Calculated properties

## trigonal Hg1 Mg3 S2 Se2 in P3m1, No. 156
PBEsol results
ΔE$_f$: -1.0 eV per atom

## monoclinic Al1 Ga3 N4 in Pm, No. 6, under biaxial strain of -2.25% in the (001) plane, other dimensions fixed
PBE results
mean nearest-neighbor separation: 1.907 Å
minimum first-shell distance around Al: 1.878 Å
d$_{max}$ from Al to its first coordination shell: 1.888 Å